DFT results

Ga12P6BiSb4As [Cm, #8], on the lattice of In12P6BiSb4As / DFT-PBEsol / electronic DOS in a window of about ±0.4 eV centered on the Fermi energy 0.127 states/eV per atom
ZrTi3Se8 [P-4m2], +2% biaxial strain in the (100) plane, other dimensions held / DFT-PBEsol / electronic DOS in a window of about ±0.4 eV centered on the Fermi energy 0.411 states/eV per atom / ΔE vs. the undeformed cell 6.265 meV atom⁻¹ / mean in-plane normal stress in the tension-positive convention 2.229 GPa
iron thiogermanate (Fe2GeS4) [Fd-3m, #227] / RPBE / electronic DOS in a window of about ±0.4 eV centered on the Fermi energy 0.496 states/eV per atom
AlTi6SiC4 [P-6m2, #187], +2% biaxial strain in the (0001) plane / DFT-r2SCAN (remark: doubtful: the average over energy may be far from the value at the Fermi level itself, and can even change the other way) / electronic DOS in a window of about ±0.4 eV centered on the Fermi energy 0.298 states/eV per atom
body-centered cubic elemental tin, at 0.5 GPa / DFT-PBE / electronic DOS in a window of about ±0.4 eV centered on the Fermi energy 0.594 states/eV per atom
Sn3Ag5Ni4 [P3m1, #156], at 3 GPa / vdW-DF2 / electronic DOS in a window of about ±0.4 eV centered on the Fermi energy 0.501 states/eV per atom
Au2CuSn3 [C2/m], +2% uniaxial strain along [010], other dimensions held / DFT-PBEsol / electronic DOS in a window of about ±0.4 eV centered on the Fermi energy 0.361 states/eV per atom / uniaxial stress (tension positive) 2.163 GPa
spinel cobalt(II,III) sulfide / DFT-r2SCAN / electronic DOS in a window of about ±0.4 eV centered on the Fermi energy 0.642 states/eV per atom
NbW3S7Se [Cm], +2% uniaxial strain along [100], other dimensions held / vdW-DF2 / electronic DOS in a window of about ±0.4 eV centered on the Fermi energy 0.240 states/eV per atom
Al2Ga4N5P [P3m1, #156] / DFT (LDA) / electronic DOS in a window of about ±0.4 eV centered on the Fermi energy 0.055 states/eV per atom
Fe2Ti2Ba2As4O [I4/mmm, #139], +3.6% biaxial strain in the (001) plane / rev-vdW-DF2 (remark: doubtful) / electronic DOS in a window of about ±0.4 eV centered on the Fermi energy 0.750 states/eV per atom
Hf2ZrNbO8 [Pmm2] / PBE+U (remark: doubtful) / electronic DOS in a window of about ±0.4 eV centered on the Fermi energy 0.257 states/eV per atom
ordered Hf0.5Zr0.5Si [Pmm2, #25] / DFT-PBE / electronic DOS in a window of about ±0.4 eV centered on the Fermi energy 0.406 states/eV per atom
Co2Li9Ba [P6/mmm, #191] / DFT-PBEsol / electronic DOS in a window of about ±0.4 eV centered on the Fermi energy 0.766 states/eV per atom / spin polarization near the Fermi level -43.21 % / highest spin magnetic moment among all atomic sites 1.373 μB
ordered Mg0.5Zn0.5 [P63/mmc, #194], -2% biaxial strain in the (0001) plane / DFT-PBEsol / electronic DOS in a window of about ±0.4 eV centered on the Fermi energy 0.314 states/eV per atom / mean in-plane normal stress in the tension-positive convention -2.515 GPa
Mn4MgS6 [R-3, #148], -3.6% biaxial strain in the (0001) plane / DFT-PBE / electronic DOS in a window of about ±0.4 eV centered on the Fermi energy 0.590 states/eV per atom / spin polarization near the Fermi level 0.22 % / highest spin magnetic moment among all atomic sites 2.840 μB